Simulation summary

- MgZnO2 [P4/mmm]: HSE (remark: doubtful: it includes the strain energy of another functional's geometry) E_mix (ref. MgO and ZnO, both Fm-3m) -4.437 meV/atom
- PtGe2 [Pnnm]: DFT-LDA (remark: doubtful: it includes the strain energy of another functional's geometry) formation enthalpy -0.38 eV/atom
- SnSSe [P21/m], sheet, 1 layer: r2SCAN+D3(BJ) IP 6.47 eV
- C16 Zr2Ni [I4/mcm], (101) surface plane, 8.2 Å film: PW91 (remark: doubtful: it includes the strain energy of another functional's geometry) E_surf 1.92 J m-2